crystal & symmetry & case & functional & ionization potential (IP) [eV] \\
\hline
Pb$_2$SSe & R3m & (11-20)-oriented surface, film thickness 4.2 Å & DFT-LDA & 5.00 \\